Br5 I1 Mg2 Pb1 [Pm] by TPSS (remark: doubtful: it includes the strain energy of another functional's geometry) → excess enthalpy over a mechanical mixture of R3m PbMg2I6 and R3m PbMg2Br6 8.936 meV/atom
Br3 I3 Mg2 Pb1 [Pm] by TPSS (remark: doubtful: it includes the strain energy of another functional's geometry) → excess enthalpy over a mechanical mixture of R3m PbMg2I6 and R3m PbMg2Br6 6.304 meV/atom